DFT results

Q: What does r²SCAN+rVV10 give for the etch step (*Si)3Si• + XeF2(g) → (*Si)3SiF + XeF(g) (the dangling bond taking F from XeF2) on Si(111), with one H on each top Si atom (1.15 nm² cell) (remark: this method missed its lab check on barriers; no saddle was found; semilocal DFT tends to lower or remove radicals' barriers)?
A: The activation energy Ea referenced to the path's starting point is 0.00 eV.

Task: estimate the rev-vdW-DF2//r²SCAN+rVV10 result for the reaction O-Zr(C5H5)(NMe2)2* + H → O-Zr(C5H5)(NMe2)(NMeCH2)* + H2 (hydrogen abstraction by a radical; following O-H* + ZrCp(NMe2)3 → O-Zr(C5H5)(NMe2)2* + HNMe2; the grafted Zr is bonded to one O of the surface) on (101)-oriented alpha-cristobalite SiO2 with a silanol number of 4.9 OH/nm2 (all single silanols) (1.63 nm² cell) (remark: not checked against measurements).
Answer: transition-state energy above the adsorbed reactants -0.03 eV, ΔETS (vs. separated reactants) -0.14 eV, reverse barrier from the adsorbed products 0.76 eV and overall energy barrier including desorption (largest rise from any state to a subsequent one) 0.05 eV